First-principles data

Task: estimate the r2SCAN+rVV10 shifted to the HSE06 gap result for LiTlNpCl6 (space group P-31c).
Answer: photon energy at which the direct absorption coefficient reaches 1 μm⁻¹ 3.13 eV, computed blueshift of the absorption onset from the bandgap 0.16 eV, photon energy at which the direct absorption coefficient reaches 10 μm⁻¹ 4.53 eV, direct-transition absorption coefficient α(589 nm) 0.00 per μm and theoretical maximum power conversion efficiency of a 0.5 μm thick solar cell from direct absorption 2.5 %

Task: estimate the r2SCAN shifted to the HSE06 gap result for Li2CuO2 (dilithium cuprate) (space group C2/m).
Answer: photon energy at which the direct absorption coefficient reaches 1 μm⁻¹ 3.84 eV, computed blueshift of the absorption onset from the bandgap 0.22 eV, photon energy at which the direct absorption coefficient reaches 10 μm⁻¹ 3.91 eV, direct-transition absorption coefficient α(589 nm) 0.00 per μm and theoretical maximum power conversion efficiency of a 0.5 μm thick solar cell from direct absorption 0.2 %

Q: What does r2SCAN shifted to the HSE06 gap give for 57R-carborundum (space group R3m)?
A: The photon energy at which the direct absorption coefficient reaches 1 μm⁻¹ is 4.53 eV, the computed blueshift of the absorption onset from the bandgap is 1.80 eV, the photon energy at which the direct absorption coefficient reaches 10 μm⁻¹ is 5.61 eV, the direct-transition absorption coefficient α(589 nm) is 0.00 per μm and the theoretical maximum power conversion efficiency of a 0.5 μm thick solar cell from direct absorption is 0.0 %.

Q: What does r2SCAN shifted to the HSE06 gap give for BaRh(SO4)2 (space group P-1)?
A: The photon energy at which the direct absorption coefficient reaches 1 μm⁻¹ is 3.75 eV, the computed blueshift of the absorption onset from the bandgap is 0.21 eV, the photon energy at which the direct absorption coefficient reaches 10 μm⁻¹ is 6.09 eV, the direct-transition absorption coefficient α(589 nm) is 0.00 per μm and the theoretical maximum power conversion efficiency of a 0.5 μm thick solar cell from direct absorption is 0.4 %.